First-principles data

the aqueous conversion of [CoF2(OH)(H2O)3] (octahedral, singlet) to [CoF2(OH)(H2O)3] (octahedral, quintet) was studied in LC-ωPBE-D3(BJ)/SMD//B3LYP-D4 with no outer waters (remark: not checked against measurements; a closed shell was kept, though an open one is lower), where its ΔG°(25 °C) equals -10.8 kJ/mol. Within PW6B95-D3(BJ)//ωB97X-D3(BJ), the gas-phase insertion MoF5 + SiCl2 → Mo(SiCl2F)F4 (remark: the same calculation in ωB97M-V missed its lab check on transition metals' reaction enthalpies) is found to have a ΔHr(T = 298 K) of -199.2 kJ/mol. Within RPBE on rescaled r²SCAN geometries, a neutral titanium monovacancy in Al3 Ti1 [I4/mmm] (Ti chemical potential set to that of the pure element) (remark: not checked against measurements) is found to have a formation enthalpy of 2.40 eV. Within r²SCAN+rVV10//rev-vdW-DF2, CH3C(ads) on Cu(111) (lateral cell area: 0.9 nm²) (remark: at best metastable in rev-vdW-DF2) is found to have a mean reaction energy per adsorbate for forming the adlayer from CH4(g) and H2(g), at 10.0 nm⁻² of 3.37 eV and a mean reaction energy per adsorbate for forming the adlayer from CH4(g) and H2(g), at 11.1 nm⁻² of 3.65 eV. Within r²SCAN+rVV10, Ni_3/GaN(10-10) (clean surface) (most stable 3D or vertical isomer) is found to have a minimum Ni-Ni interatomic distance in the cluster of 2.24 angstrom, a d_min(N_surf) of 1.87 angstrom, a qB(cluster) of 0.26 e, a ms of the cluster (Hirshfeld, net) of 2.2 μB and an E_adh, frozen free-cluster reference (positive = bound) of 5.28 eV. Within ωB97M-V//ωB97X-D3(BJ), the gas-phase reaction Ti(N(CH3)2)4 + Si(NH2)4 → Ti(NHSi(NH2)3)(N(CH3)2)3 + HN(CH3)2 (second reactant: a molecular model of an amino group; surface modeled: silicon nitride) (remark: not checked against measurements; the new group bends back onto the metal, which a surface may not allow) is found to have a ΔHr(T = 298 K) of -9.6 kJ/mol, a free enthalpy of reaction ΔrG at 100 °C and 1 bar of -8.2 kJ/mol, a free enthalpy of reaction ΔrG at 200 °C and 1 bar of -7.6 kJ/mol, a free enthalpy of reaction ΔrG at 300 °C and 1 bar of -6.9 kJ/mol and a free enthalpy of reaction ΔrG at 400 °C and 1 bar of -6.1 kJ/mol. Within r²SCAN with HSE06 band edges, a chromium interstitial defect in 4H-SiC (dopant-favourable growth limit, μ_Cr − μ_Cr(elemental) = -0.01 eV) (remark: a lower state may be missing; not checked against measurements) is found to have a formation energy (charge +2, Fermi level at VBM) of 2.83 eV, a formation energy (charge +1, Fermi level at VBM) of 4.04 eV, a formation energy (charge 0, Fermi level at VBM) of 6.42 eV, a formation energy (charge -1, Fermi level at VBM) of 9.70 eV, a formation energy (charge -2, Fermi level at VBM) of 13.10 eV and a defect formation energy E^f for a mid-gap Fermi level of 5.61 eV. Within PBEsol, the band of the antisymmetric deformation of CH3 bonded to C (mixed with the scissor of CH2 bonded to C and N; antisymmetric deformation of CH3 bonded to N; 7 modes per cell) at the reacting site after the step N-H* + Hf(NEtMe)4 → N-Hf(NEtMe)3* + HNEtMe on NH2-terminated α-cristobalite SiO2(101) (4.9 NH2/nm²) (A_cell = 1.6 nm²) (remark: such values missed their lab check in r2SCAN+rVV10; one of several forms of this termination; the product may have lower forms) is found to have an intensity-weighted ⟨ν̃_harm⟩ of 1412 cm⁻¹. Within r²SCAN+rVV10 on rev-vdW-DF2 geometries, an ordered monolayer of the alkyne C14H26 (R-C≡CH → RCC* + ½ H2, R = dodecyl) on pristine TiN(100) (packing density 4.48 molecules/nm², 2 per supercell) (remark: not checked against measurements) is found to have an energy change per molecule on reaction of the gas with the uncoated surface (negative if energy is released) of -1.45 eV and a work function Φ of the uncoated substrate of 2.78 eV. Within optB88-vdW//rev-vdW-DF2, the reaction CH3C(CH)CH2* → CH3C(CH)CH* + H* on Si-terminated Mo3Si(110) (remark: not checked against measurements) is found to have a ΔE_rxn (species adsorbed separately) of 0.06 eV. The reaction [C5H7O2]* + RuCp2 → C5H5* + [C5H7O2]Ru(C5H5) (RuCp2 = bis(cyclopentadienyl)ruthenium) at a full inhibitor layer of acetylacetone (enol) (bound by Hacac + NH2* → C5H7O2* + NH3; 3.4 per nm²) on amorphous Si3N4 with 4.3 NH2 and 4.3 NH per nm² (1.16 nm² cell, gas at 10 Pa) was studied in transition-state theory on rev-vdW-DF2//r²SCAN+rVV10 (remark: not checked against measurements; from a constrained structure, not a true saddle; its edge-sharing tetrahedra may be unusually reactive; one patch of a glass that a learned potential made; the final products' energy is unknown; the slab has a lower form; with estimated vibrations), where its log10(r_net / s⁻¹) per site at 150 °C, competing reactions neglected equals -76.5, its log10(r_net / s⁻¹) per site at 250 °C, competing reactions neglected equals -62.0 and its log10(r_net / s⁻¹) per site at 350 °C, competing reactions neglected equals -52.1. An F atom (bonded to 2 Hf of the surface) of reacted ClF3 (split into ClF2 (on Hf) and F (on Hf)) on hydroxylated m-HfO2(-111) slab with 2.3 singly coordinated and 2.3 bridge-bonded OH groups per nm² of surface (0.76 nm⁻² coverage) was studied in PBEsol ΔSCF on r²SCAN+rVV10 geometries (remark: not checked against measurements; other products may be lower), where its F 1s binding energy shift relative to the average over inequivalent F atoms bonded to Cl in gas-phase ClF3 equals -3.33 eV. Within ωB97M-V/C-PCM//B3LYP-D4, the aqueous cleavage of the Ti-N bond of Ti(OH)3-NHTi(OH)3 (a cluster model of the oxidised surface of a nitride of Ti) by HF2⁻ with NH4⁺ (route starting with metal binding of the new group, in 1 M pre-associated etchant with 3 extra explicit solvent waters) (remark: this method missed its lab check; includes the metal's uptake of water; the metal may hold too few waters; forms with a further bridge, which can be much lower, were left out) is found to have a Gibbs energy change ΔG for forming the prereaction complex from the separated reactants at 25 °C of -3.9 kJ/mol, a G(TS1) − G(separated reactants) for Ti–F bond formation with H transfer at 25 °C of -4.0 kJ/mol, a relative free energy ΔG of IM1 at 25 °C (bond still intact, new ligand other than water at the metal centre, separated reactants taken as zero) of -76.6 kJ/mol, a G_rel(TS2) at 25 °C (Ti–F bond making, isolated reactants = 0) of -39.4 kJ/mol, a ΔG(IM2) relative to isolated reactants (bond unbroken, new metal-bound group other than H₂O, T = 25 °C) of -90.2 kJ/mol and a ΔG(TS3, Ti–N cleavage) vs. separated reactants at 25 °C of -66.3 kJ/mol. The reaction SiH2* → SiH* + H* (decomposition of an adsorbed fragment; the group's H moves to a surface Si atom that is bonded to its site) bridging neighbouring atoms of two dimers in one row (Si and Si) on otherwise clean Si(001)-2×1 at ε∥ = +1.5% (lateral cell area of 2.44 nm²) was studied in r²SCAN+rVV10 (remark: not checked against measurements; a bare dimer is flat rather than buckled in some state; on this stretched face a flat dimer may be lower), where its reaction energy to the product, at the best site found equals -0.40 eV. Within r²SCAN+rVV10, the reaction Zn-O + HF → Zn-F + H-O of one molecule with one Zn-O bond in non-crystalline InGaZnO4 (at one 1.99 Å bond picked for a low product, with the attacked Zn bonded to 4 O, and the leaving O to 1 Ga, 1 Zn and 1 In at angles of 100° and 116° to the bond) (remark: this method missed its lab check on reaction energies; a learned potential made the glass; other bonds change too; the search is unsure in glasses with a metal; the molecule falls apart with no barrier; includes a lasting rearrangement of the glass) is found to have a reaction energy ΔE referenced to the isolated molecule and the bare glass, negative if favorable of -1.39 eV. Within r²SCAN+rVV10, a 4-layer stack of H-MoTe2 in AbA BcB AbA BcB stacking (stacking listed bottom to top, anions in uppercase) (remark: not checked against measurements) is found to have an Eb per interface of 21.57 meV/Å^2, a potential step (top vacuum minus bottom vacuum) of -51.6 mV and an out-of-plane 2D polarisation (positive upwards) of -0.457 pC/m. Within PBEsol (partly with r²SCAN force constants) + T-matrix and Boltzmann transport, magnesium-site nickel in periclase (MgO) (neutral defect with 2 unpaired electrons, concentration 1 × 10²⁰ cm⁻³) (remark: the same calculation in r2SCAN missed its lab check; leaves out scattering by the defect's spin or reorientation) is found to have a mode-averaged phonon-defect scattering rate at 2 THz with only the interatomic force constants (IFCs) perturbed of 0.024 ns⁻¹, a mode-averaged phonon-defect scattering rate at 3 THz with only the interatomic force constants (IFCs) perturbed of 0.12 ns⁻¹, a mode-averaged phonon-defect scattering rate at 4 THz with only the interatomic force constants (IFCs) perturbed of 0.40 ns⁻¹, a mode-averaged phonon-defect scattering rate at 6 THz with only the interatomic force constants (IFCs) perturbed of 2.2 ns⁻¹, a mode-averaged phonon-defect scattering rate at 8 THz with only the interatomic force constants (IFCs) perturbed of 13 ns⁻¹ and a mode-averaged phonon-defect scattering rate at 12 THz with only the interatomic force constants (IFCs) perturbed of 26 ns⁻¹. Within PBE0-D3(BJ), the gas-phase reaction TiH → Ti + H (remark: not checked against measurements; a ground state's spin is unsure) is found to have a bond dissociation energy at 298 K (as an enthalpy) of 252.5 kJ/mol and a ΔrS(298 K, 1 bar) of 83 J/(mol K). Within PBEsol ΔSCF on r²SCAN+rVV10 geometries, an O atom (bonded to N) of intact adsorbed NO on Ru(0001)-(2×2) with 0.25 ML of O in hcp sites (0.99 nm⁻² coverage) is found to have a binding energy of the O 1s photoemission line (zero at the Fermi level, calibrated using one measured line) of 532.32 eV. Within ωB97M-V/SMD//B3LYP-D4, the aqueous cleavage of the Si-O bond of Si(C2H5)(OH)2-OSiH3 (a cluster model of a low-k film or a silane's monolayer) by HF with H3O⁺ (3 extra explicit H2O, [preassociated etchant] = 1 M, associative mechanism) (remark: this method missed its lab check) is found to have a G(product complex) − G(separated reactants) at 25 °C of 13.0 kJ/mol. Within PBE0-D3(BJ)//ωB97X-D3(BJ), the gas-phase dissociative electron attachment e⁻ + Ti(CF3)(OMe)3 → Ti(CF3)(OMe)2 + OCH3⁻ (remark: not checked against measurements) is found to have a thermochemical threshold at 0 K of 2.64 eV. Within ωB97M-V//ωB97X-D3(BJ), gaseous RhHF2 (name: difluorohydridorhodium) is found to have a Rh 4d component of the MO hosting the attached electron after geometry relaxation of the anion of 77 %, a F 2p component of the MO hosting the attached electron after geometry relaxation of the anion of 10 %, a Rh 5s component of the MO hosting the attached electron after geometry relaxation of the anion of 10 % and a r.m.s. radius of the attached electron's orbital in the geometry-optimised anion of 1.2 angstrom. Within PBEsol + transition-state theory with r²SCAN vibrations, an aluminum monovacancy in Al6 Re1 [Cmcm] (remark: the same calculation in r2SCAN missed its lab check on diffusion in compounds) is found to have a log10(D_defect,c / cm² s⁻¹) at 300 °C of -5.5. gaseous TiCl3(NH2) (name: amidotrichlorotitanium) was studied in ωB97M-V//ωB97X-D3(BJ), where its N 2p character of the orbital vacated on vertical ionization equals 67 %, its Cl 3p character of the orbital vacated on vertical ionization equals 26 %, its Ti 3d character of the orbital vacated on vertical ionization equals 6 % and its √⟨r²⟩ of the orbital emptied upon vertical ionization equals 1.8 angstrom. Within rev-vdW-DF2//r²SCAN+rVV10, the reaction 1/2 N2(g) → N(surface) on bare Al(111) following nitrogen adsorption, 1.2 × 10¹⁴ cm⁻² N added (A = 0.83 nm² per surface cell) (remark: r2SCAN+rVV10 missed its lab check; a rebuilt layer, which a real surface needn't reach) is found to have a mean energy of reaction for building up this coverage from zero of -1.25 eV. Within HSE06, antimony-site carbon in B3 AlSb (q = -1) is found to have an on-site IFC of C (isotropic) of 13.2 eV/Å². The reaction SiH2* → Si* + H2(g) (elimination from an adsorbed fragment; the group's H leaves with one of its own H atoms) bridging neighbouring atoms of two dimers in one row (Ge and Ge) on 2×1-reconstructed Si(001) with a single atomic layer of Ge at the surface, otherwise H-saturated (lateral cell area of 2.36 nm²) was studied in transition-state theory on HSE06-D3(BJ)//r²SCAN+rVV10 (remark: not checked against measurements), where its log k (base 10, s⁻¹), 400 °C equals -1.0, its log k (base 10, s⁻¹), 600 °C equals 2.4, its log k (base 10, s⁻¹), 800 °C equals 4.5 and its log k (base 10, s⁻¹), 1000 °C equals 6.0. the gas-phase dissociative electron attachment e⁻ + Si(OH)(OtBu)3 → Si(OH)(OtBu)2⁻ + OtBu was studied in PBE0-D3(BJ)//ωB97X-D3(BJ) (remark: not checked against measurements), where its thermochemical threshold at 0 K equals 3.96 eV. Within HSE06, boron-site silicon in hexagonal BN (remark: a charge may not be stable; the host's gap may be too narrow; this method missed its lab check) is found to have a trap level Et − Ev (+/0) of 3.67 eV, a donor ionization energy (+/0) of 1.85 eV, an acceptor ionization energy (0/-) of 3.68 eV and a trap depth Ec − Et (0/-) of 1.83 eV. Measurements on BN (h-BN, P63/mmc) find a defect level below the conduction band of 1.2 eV (film, for Si, donor, approximate, measured above 700 K, temperature-dependent resistivity). Measurements on BN (hexagonal, P63/mmc) find a defect level below the conduction band of 1.2 eV (film, for Si, donor, measured above 700 K, temperature-dependent resistivity). SbF2⁺ formation from gas-phase SbF2Cl (e⁻ + SbF2Cl → SbF2⁺ + Cl + 2e⁻) was studied in B2GP-PLYP-D3(BJ)//ωB97X-D3(BJ) (remark: not checked against measurements), where its thermochemical threshold at 0 K equals 12.19 eV. Within r2SCAN, Co migration by the interstitial mechanism in Ti [P63/mmc] is found to have a magnetic moment of Co at the transition state of 0.0 μB, a transition-state relaxation volume of 13.2 Å3 and a closest Co-Ti contact in the saddle-point configuration of 2.23 angstrom. Within PBE0-D3(BJ)/SMD//B3LYP-D4 with 12 explicit outer waters, the aqueous-phase conversion of [Ru(H2O)6]³⁺ to [RuF(H2O)5]²⁺ by coordination of F⁻ and loss of H2O (remark: the same calculation in ωB97M-V/SMD missed its lab check; the method's mean absolute error on like measurements is 2.2 log units) is found to have a log K for binding at 25 °C of 1.9.